{"compound": "LiAlTe2", "space_group": "I-42d", "system": "(110) surface, 6.7 Å film", "method": "DFT (PBEsol)", "EA [eV]": 3.83}
{"compound": "Mo2SSeTe2", "system": "neutral Se vacancy in a sheet, 36-atom cell", "method": "DFT-LDA", "remark": "doubtful", "EA [eV]": 4.45}
{"compound": "SnGeSi4(100) surface", "space_group": "I-4m2, No. 119", "system": "8.0 Å film, hydrogen-capped", "method": "DFT (r2SCAN)", "EA [eV]": 3.48}
{"compound": "HgGeS(11-20) surface", "space_group": "P3m1, No. 156", "system": "7.1 Å film", "method": "DFT (PBEsol)", "EA [eV]": 4.18}
{"compound": "ReMoS4", "space_group": "Pm, No. 6", "system": "ultrathin sheet, 1 layer", "method": "r2SCAN+D3(BJ)", "EA [eV]": 4.43}
{"compound": "CaO4Cl2", "space_group": "Ccce, No. 68", "system": "ultrathin sheet, 2 layers", "method": "r2SCAN+D3(BJ)", "EA [eV]": 1.82}
{"compound": "CdCa2Sb2(010) surface", "space_group": "Pnma, No. 62", "system": "9.2 Å film", "method": "WC", "EA [eV]": 3.08}
{"compound": "NiZr2S4(010) surface", "space_group": "Cm, No. 8", "system": "5.5 Å film", "method": "DFT (r2SCAN)", "EA [eV]": 4.42}
{"compound": "cerium disulfide(100) surface", "space_group": "P4/nmm, No. 129", "system": "16.0 Å film", "method": "DFT (PBEsol)", "EA [eV]": 6.19}
{"compound": "InI2", "space_group": "Pnna", "system": "(001) surface, 16.6 Å film", "method": "SG4", "EA [eV]": 3.96}
{"compound": "K3BP2(110) surface", "space_group": "C2/c, No. 15", "system": "12.3 Å film", "method": "HISS", "EA [eV]": 1.19}
{"compound": "BaNiAuP", "space_group": "P4/nmm", "system": "(100) surface, 3.9 Å film", "method": "DFT (PBEsol)", "EA [eV]": 4.33}
{"compound": "SnSSe", "system": "neutral tin-site vacancy (VSn) (next to 4 S and 2 Se) in a sheet, 24-atom cell", "method": "HISS", "EA [eV]": 5.06}
{"compound": "Zn2SnSiN4", "space_group": "Pmn21", "system": "(110) surface, 8.4 Å film", "method": "DFT (r2SCAN)", "EA [eV]": 4.00}
{"compound": "MgBa2F6(100) surface", "space_group": "I4/mmm, No. 139", "system": "6.0 Å film", "method": "WC", "EA [eV]": 1.04}
{"compound": "Zr2Hf2S7Se", "space_group": "Cm, No. 8", "system": "ultrathin sheet, 2 layers", "method": "HSE06+D3(BJ)", "EA [eV]": 5.04}